First-principles data

1. Mg(OH)2 on GaSe: r2SCAN+rVV10 with HSE06 band edges (remark: this method failed a lab check: barrier for holes) valence-band offset (GaSe minus Mg(OH)₂) -0.659 eV